First-principles data

Ni1 Pd3 Pt1 Zr1 [R3m] was studied in DFT-PBEsol (remark: doubtful: the cell and its end members may not have kept one structure), where its energy of mixing from ZrPtNi4 and ZrPtPd4 in the F-43m structure equals 1.700 meV/atom.
Ni2 Pd2 Pt1 Zr1 [Imm2] was studied in DFT-PBEsol (remark: doubtful: the cell and its end members may not have kept one structure), where its energy of mixing from ZrPtNi4 and ZrPtPd4 in the F-43m structure equals 11.23 meV/atom.